## ordered UO2Br0.25Cl0.75, free-standing 2D crystal
GGA-PBEsol results
net moment: 0.25 μB per atom

## tetragonal gallium sesquisulfide (Ga2S3) (space group I4_1md, No. 109), Ge atom occupying a Ga lattice site (GeGa), 1 in 16
DD-r²SCANH results
computed gap between filled and empty levels: 1.774 eV
net spin moment of the cell: 1 μB
largest spin moment on one atom: 0.203 μB

## trigonal Y3CuGa2Al3 (space group P31m, No. 157), neutral vacancy on the Al sublattice (VAl), 27-atom cell
r²SCAN results
mean outward shift of the defect site's first shell of neighbours: 0.048 Å
largest shift of a host atom: 0.125 Å

## RbLiTe (space group P4/nmm), Cs substituting for Rb, 1 in 16
r²SCAN results
lattice constant a: 4.966 Å
lattice constant c: 7.981 Å
mean distance from the doped site to its 14 nearest neighbours: 3.961 Å
change in volume per atom: 0.672 %

## Co3PdN (space group Pm-3m), Cu substituting for Pd, 1 in 8
HSE results
remark: doubtful: the cell isn't fully relaxed
density of states within about 0.4 eV of the Fermi level: 0.170 states/eV per atom
spin polarisation near the Fermi level: -63.39 %
net spin moment of the cell: 47.48 μB
largest spin moment on one atom: 2.059 μB

## BaLa3, (11-20)-oriented film, about 11 Å thick
HSE results
work function: 2.61 eV

## hexagonal ordered Ta0.5Nb0.5WS4 (space group P-6m2, No. 187), Sb atom occupying a S lattice site (SbS) (site 2 of 4), 1 in 24
r²SCAN+D3(BJ) results
density of states within about 0.4 eV of the Fermi level: 0.493 states/eV per atom

## hexagonal Ta4GaGeC2 (space group P-6m2, No. 187)
GGA-PBEsol results
density of states within about 0.4 eV of the Fermi level: 0.387 states/eV per atom